We ran PBEsol on selenium at the sulfur position (Se_S) (site 2 of 3) in V2S3 [No. 2] (1 out of 18) and found that its lattice parameter a is 5.579 angstrom, its unit-cell edge length b is 5.621 angstrom, its lattice parameter c is 6.522 angstrom, its ⟨dNN⟩ (dopant site, 4-fold coordination) is 2.522 angstrom and its volumetric strain based on volume per atom is 0.815 %.

When PdZn5 [No. 189] is calculated with PBEsol, the mean density of states in a window of roughly ±0.2 eV centred on EF is 0.254 states/eV per atom.

We ran revTPSS on the (010) facet of MgBe2Se3 [No. 9] (thickness t = 5.8 Å) and found that its electron affinity (EA) is 3.2 eV.

When a (110) film of Rh5CoAl4 (about 8 Å thick) is calculated with r²SCAN, the calculated electronic band gap is 0.0 eV.

When Y3CoTe [No. 11] is calculated with r²SCAN, the formation enthalpy is -0.7 eV atom⁻¹.

When a neutral nickel-on-antimony antisite defect (Ni_Sb) (4-fold site) in La2IrNi4Sb3 [No. 115] (30-atom simulation cell, with respect to the elemental phases) is calculated with r2SCAN+rVV10 (remark: doubtful: it includes the strain energy of another functional's geometry), the defect formation enthalpy ΔHf is 1.6 eV.

We ran rev-vdW-DF2 on the (100) facet of Y2S2Se [No. 71] (thickness t = 12.0 Å) (remark: doubtful: it includes the strain energy of another functional's geometry) and found that its γ_surf is 1.1 J/m^2.

We ran optB86b-vdW on the (010) facet of AgInSe2 [No. 33] (thickness t = 12.8 Å) (remark: doubtful: it includes the strain energy of another functional's geometry) and found that its γ_surf is 0.4 J/m^2.

When Sc3Pd2Al2Ga2 [Pm] is calculated with HSE06, the calculated electronic band gap is 0.0 eV.

When a (001) film of LaPd4Sn6 (about 10 Å thick (on the ordered crystal's own axes), with Pb for the outermost Sn) is calculated with optB88-vdW, the mean density of states in a window of roughly ±0.2 eV centred on EF is 0.467 states/eV per atom.

We ran r2SCAN+SOC on the (100) surface of HfCu2Si2 [I4/mmm] (7.4 Å film) and found that its work function Φ is 4.8 eV.

When a neutral arsenic-on-boron antisite defect (As_B) (site 3 of 4) in B3P2As [No. 25] (24-atom simulation cell, with respect to the elemental phases) is calculated with r²SCAN (remark: doubtful), the defect formation enthalpy ΔHf is 4.4 eV.

We ran PBEsol on a neutral vacant arsenic site (Va_As) in Cs2Sr2AsBi [No. 99] (24-atom simulation cell, with respect to the elemental phases) and found that its defect formation enthalpy ΔHf is 3.4 eV.

When a neutral W vacancy (site 1 of 2) in W3Cr2N5 [P-6m2] (40-atom cell, from the pure elements) is calculated with HSE06 (remark: doubtful: it includes the strain energy of another functional's geometry), the defect formation enthalpy ΔHf is -1.5 eV.

We ran r2SCAN+SOC on Y4CuZn2Ga [No. 166] and found that its mean density of states in a window of roughly ±0.4 eV centred on EF is 0.733 states/eV per atom.

When neutral interstitial magnesium (Mg_i) in MgCd2S2Se [No. 8] (36-atom simulation cell, with respect to the elemental phases) is calculated with LDA (remark: doubtful: it includes the strain energy of another functional's geometry), the defect formation enthalpy ΔHf is 1.0 eV.